NiCoCuO4 in Pnma | PBE+U | magnetization M: 0.29 Bohr magnetons per atom
VHfN2 in P4/mmm, spins ferromagnetic | DFT (LDA) (remark: doubtful) | magnetization M: 0.19 Bohr magnetons per atom
RuSc2LaO6 in R3, +6.75% shear strain between [0001] and [1-100] | vdW-DF-cx | magnetization M: 0.10 Bohr magnetons per atom
CrBiO3 in R32 | PBE0 | magnetization M: 0.60 Bohr magnetons per atom; vs lab value: CrBiO3 (C2/c): saturation moment per atom = 0.01 μB (in a saturating field, approximate weak net moment of antiferromagnet, below 120 K)
PbAlMn in P4/nmm, on the lattice of MnAlGe | DFT (LDA) | magnetization M: 0.49 Bohr magnetons per atom
Ni3FeB2 in Fmm2, +1.5% biaxial strain in the (100) plane | DFT (PBE) | magnetization M: 0.38 Bohr magnetons per atom
fcc Ni | RPBE | magnetization M: 0.66 Bohr magnetons per atom; vs lab value: saturation moment per atom = 0.6 μB (fcc)
K3FeCo2F9 in P63/mmc | PBE+U | magnetization M: 0.67 Bohr magnetons per atom
Fe4Mn in I4/mmm, +1% biaxial strain in the (001) plane | DFT (PBE) (remark: doubtful) | magnetization M: 1.34 Bohr magnetons per atom
MnPbCO4 in Pnma | PBE+U | magnetization M: 0.00 Bohr magnetons per atom
MnP in Pnma, on the lattice of MnAs | revPBE (remark: doubtful) | magnetization M: 1.73 Bohr magnetons per atom; vs lab value: unstrained MnP (B31, Pnma): saturation moment per atom = 0.6 μB (2S per Mn from saturation magnetization)
Fe2PdPt in Pmmm | DFT (PBE) | magnetization M: 1.65 Bohr magnetons per atom